Compound	Symmetry	Case	Theory	Remark	Result
CoCp2 adsorbed on hydroxylated monoclinic HfO2(-111), with 2.3 terminal OH, 2.3 bridging OH and 2.3 H2O per nm²	-	coverage 0.76 per nm², intact	rev-vdW-DF2//r2SCAN+rVV10	not checked against measurements	adsorption energy E_ads (negative = exothermic) -0.66 eV
the gas-phase dissociation GeMe2(OMe)⁻ → GeMe2⁻ + OCH3	-	-	ωB97M-V//ωB97X-D3(BJ)	not checked against measurements	fragmentation energy at 0 K 3.66 eV
p(2×2) asymmetric-dimer reconstruction of bare Ge(100)	-	etch step NF3(g) → F (on 1 Ge) + NF2 (on 1 Ge) (NF3 breaking its N-F bond), surface area of 1.28 nm² per cell	transition-state theory on rev-vdW-DF2//r2SCAN+rVV10	not checked against measurements	log10(rate/s⁻¹) per free site, from the gas at 1 Torr and 25 °C 3.4; log10(rate/s⁻¹) per free site, from the gas at 1 Torr and 250 °C 3.1; log10(rate/s⁻¹) per free site, from the gas at 1 Torr and 600 °C 3.2; common logarithm of the elementary-step rate constant in s⁻¹ at 25 °C, referenced to the adsorbed state 11.6
gas-phase dissociation BCl(NMe3) → BCl + NMe3	-	-	ωB97M-V//ωB97X-D3(BJ)	not checked against measurements	bond dissociation energy at 0 K 0.51 eV
HfO₂-on-silicon system with (001) substrate orientation	-	O atom (bonded to 3 Hf at 1.99 to 2.32 Å; 3.3 Å from the defect's centre; 3.0 Å into the amorphous HfO2 from the interface) at an O vacancy (charge +2; 4.2 Å into the amorphous HfO2 from the interface) in a stack	PBEsol ΔSCF on HSE06 geometries	atoms' shifts narrowly missed their lab check; one small model of the interface; includes a wider rearrangement of the stack; atoms move off their sites; the defect has rebonded away from its first site; not converged with the cell's size	ΔE_B(O 1s) referenced to the average line position inside the a-HfO₂ layer without the defect 0.81 eV; O 1s initial-state shift with respect to the average binding energy in the interior of the amorphous HfO₂ without the defect 0.93 eV; O 1s binding energy shift arising from final-state effects, relative to the average line inside the amorphous HfO₂ in the absence of the defect -0.12 eV
gallium zinc oxide (amorphous, 1 Ga per 2 Zn)	-	O vacancy holding one H (charge 0; as H on metal; the missing O was bonded to 1 Ga and 3 Zn; nearest metals Ga at 2.0 Å, Zn at 2.0 Å, Zn at 2.3 Å, Zn at 2.6 Å and Ga at 3.5 Å)	HSE06 on r2SCAN geometries	not checked against measurements; a learned potential made the glass; this form is never the stable one in HSE06	In, Ga and H hyperfine-induced ESR width (SD of the full spectrum about its centre) 128.4 mT; RMS field spread σ_B of the whole In, Ga and H EPR hyperfine pattern about its center of gravity (largest single-nucleus contribution excluded) 1.9 mT; fractional spin participation ratio in a supercell of approximately 160 atoms 0.023
gas-phase reaction SiCl3OC(CH3)(CHC(CH3)(O)) → CH3CCC(CH3)O + SiCl3OH	-	-	r2SCAN-D4//PBE0-D3(BJ)	not checked against measurements	ΔH_298K of reaction 156.4 kJ/mol
gaseous IrCp(N2)	-	name: (cyclopentadienyl)(dinitrogen)iridium	ωB97M-V//ωB97X-D3(BJ)	-	lowest-energy spin multiplicity 3
low-density a-InGaZnO₄ (ρ = 4.75 g/cm³)	-	Ga atom (bonded to 4 O; 3.96 Å from the defect) at interstitial H (charge -1; as a hydroxyl; nearest metals Ga at 2.3 Å, Zn at 2.4 Å, In at 2.6 Å, Zn at 2.9 Å and In at 3.0 Å)	DFT-r2SCAN	such values missed their lab check; a learned potential made the glass; metals trap two of the electrons, and in HSE06 such forms are almost never as stable as charge +1	⁷¹Ga C_Q 11.0 MHz; asymmetry η_Q of the quadrupole coupling tensor 0.86
polycrystalline C11b WSi2 interconnect line with a 1 nm nonconducting liner	-	trench AR 2, 295 K, non-specular walls, grains one line-width long	PBEsol + SOC + a Boltzmann-Landauer line model	not checked against measurements; some of the line model's inputs missed their lab checks; the grain boundaries' resistance may depend on the cell; the grain boundaries' resistance may not be converged; another form of a grain boundary would change it	R/L (w_trench = 8 nm) 39300 Ω/μm; R/L (w_trench = 10 nm) 17700 Ω/μm; R/L (w_trench = 15 nm) 4530 Ω/μm; R/L (w_trench = 20 nm) 1800 Ω/μm; R/L (w_trench = 50 nm) 115 Ω/μm; R/L (w_trench = 12 nm) 9470 Ω/μm
unsupported 6-cation-layer (011) slab cleaved from ferroelectric o-Hf₀.₅Zr₀.₅O₂ (Pca21)	-	1 × (F⁻ adsorbate on the positive side, substitutional F at an O site on the negative side) per 37 Å² cell, Hf and Zr occupying alternate planes, polar along c	HSE06 on r2SCAN+rVV10 geometries	this method missed its lab check; the k-mesh can miss a band edge	ionisation energy I from bulk E_v at the surface with positive bound charge 9.37 eV; ionisation potential from the bulk valence band maximum at the negatively polarised face 7.34 eV
gas-phase reaction AlMe2F → AlMeF + Me	-	-	PBE0-D3(BJ)	not checked against measurements	bond-breaking enthalpy at 298 K 334.9 kJ/mol; ΔS_rxn at 298 K and 1 bar 144 J/(mol K)
the gas-phase dissociative electron attachment e⁻ + GaH2(OSiMe3) → GaH(OSiMe3) + H⁻	-	-	ωB97M-V//ωB97X-D3(BJ)	not checked against measurements	reaction threshold energy from thermochemistry at 0 K 2.56 eV
amorphous In-Ga-Zn oxide (In:Ga:Zn = 1:3:2)	-	Zn atom (neighbours O at 1.92, 1.92, 1.96 and 2.00 Å; nearest metal Zn at 2.80 Å; 2.57 Å from the defect) at an O vacancy (charge +1; the missing O was bonded to 2 In, 1 Ga and 1 Zn; nearest metals In at 1.7 Å, Ga at 1.8 Å, Zn at 2.6 Å, In at 2.6 Å and Ga at 3.7 Å)	LAK on r2SCAN geometries	not checked against measurements; a learned potential made the glass; the isotropic part lacks core polarization; this form is never the stable one in HSE06	⁶⁷Zn Fermi contact coupling constant -10.2 MHz; ⁶⁷Zn hyperfine coupling A_xx (smallest-magnitude principal value) -9.0 MHz; principal ⁶⁷Zn hyperfine coupling constant of intermediate magnitude -10.3 MHz; largest-magnitude principal component of the zinc-67 hyperfine interaction -11.2 MHz
an adlayer of SiCl on Co(0001)	-	0.85 nm² cell	RPBE//rev-vdW-DF2	not checked against measurements	adlayer energy of formation normalized per adsorbate, 1.2 adsorbates per nm², reference gases SiH₄, HCl and H₂ -1.40 eV; adlayer energy of formation normalized per adsorbate, 4.7 adsorbates per nm², reference gases SiH₄, HCl and H₂ -1.41 eV; adlayer energy of formation normalized per adsorbate, 5.9 adsorbates per nm², reference gases SiH₄, HCl and H₂ -1.37 eV; adlayer energy of formation normalized per adsorbate, 7.1 adsorbates per nm², reference gases SiH₄, HCl and H₂ -1.34 eV; adlayer energy of formation normalized per adsorbate, 9.4 adsorbates per nm², reference gases SiH₄, HCl and H₂ -1.05 eV; adlayer energy of formation normalized per adsorbate, 10.6 adsorbates per nm², reference gases SiH₄, HCl and H₂ -0.88 eV
bare α-Al2O3(0001)	-	reaction Al(OCH3)2* + CH3OH(g) → Al(OCH3)3* + H* (on O) at a top Al atom (originally bonded to 3 O), 1.37 nm² cell	r2SCAN+rVV10	not checked against measurements	reaction energy of the ligand uptake step -2.44 eV
aqueous Si(OSiH₃)(NH₂)₂-NHSiH₃ + HF + H₃O⁺ reaction (Si–N cleavage, silicon oxynitride cluster model)	-	with 3 extra water molecules treated explicitly, 1 mol L⁻¹ preassembled etchant, via an associative pathway	ωB97M-V/SMD//B3LYP-D4	this method missed its lab check; in ωB97M-V/SMD it lies below a neighboring minimum, so is no barrier from that side	G(TS2, 2 H transfers) − G(separated reactants) at 25 °C -54.9 kJ/mol; Gibbs free energy of the fourth transition state (H transfer) relative to the separated reactants at 25 °C -79.1 kJ/mol
InAs	P63mc	inversion domain boundary of the type IDB* on (10-10), repeated every 30 Å	HSE06 on r2SCAN geometries	not checked against measurements; a shift away from the gap comes only from the repetition	calculated band gap reduction -0.032 eV; ΔE_VBM (E_VBM minus that of the perfect crystal) -0.011 eV; conduction band offset relative to the perfect crystal (positive upward) 0.021 eV
TiI₄/β-Si₃N₄(0001) adsorption system with site densities of 6.0 per nm² for NH₂ and 6.0 per nm² for NH	-	coverage 0.67 × 10¹⁴ cm⁻², molecular state	HSE06-D3//r2SCAN+rVV10	not checked against measurements; a bond of the surface opens	adsorption energy E_ads (negative = exothermic) -1.40 eV
vacant O site in amorphous In–Zn oxide (In:Zn = 5:1)	-	N = 174 atoms, sample 7	DD-PBE0	a learned potential made the glass; not checked against measurements; the highest saddle's energy is only estimated; corrected for the glass's own relaxation	effective long-range hopping barrier with the deepest site as energy zero, charge +2 0.85 eV
otherwise H-covered Si(001)-2×1	-	reaction Si3H8(g) → Si2H5* + SiH3* (dissociative adsorption) at the two atoms of one dimer (bare Ge and bare Ge), 2.36 nm² cell	r2SCAN+rVV10	-	bond length d_Si–Ge in the reaction product (shorter of two new bonds) 2.37 Å; d(Si–Ge) in the product (longer of the two new bonds) 2.38 Å
amorphous In-Ga-Zn oxide (In:Ga:Zn = 4:2:3)	-	Ga atom (bonded to 4 O; 3.38 Å from the defect) at interstitial H (charge -1; as a hydroxyl; nearest metals In at 2.6 Å, In at 2.7 Å, In at 3.0 Å, Zn at 3.0 Å and In at 3.2 Å)	DFT-r2SCAN	such values missed their lab check; a learned potential made the glass; metals trap two of the electrons, and in HSE06 such forms are almost never as stable as charge +1	⁷¹Ga C_Q 6.6 MHz; asymmetry η_Q of the quadrupole coupling tensor 0.64
the gas-phase dissociation IrCp(CO)(PH3)⁺ → Ir(CO)(PH3) + Cp⁺	-	-	ωB97M-V//ωB97X-D3(BJ)	not checked against measurements	fragmentation energy at 0 K 5.50 eV
thermally activated molybdenum ALD on (110)-oriented Mo with (η6-C6H5Me)2Mo in the first half-cycle and (CH₃)₃CNH₂ in the second	-	doses: 10 Pa for 2 s then 100 Pa for 10 s, with 5 s purges	a mean-field microkinetic model on rev-vdW-DF2 (worse than guessing on published processes)	this model missed its lab check; the model has no sink for the precursor's carbon, so any that stays limits growth; no growth of Mo, with solid MoC favoured; that may be false, as this functional puts deposition too far uphill; the lack of growth may be false, as a ligand can't leave in the model	net areal density of Mo atoms added per cycle at 100 °C 0.00 atoms/nm²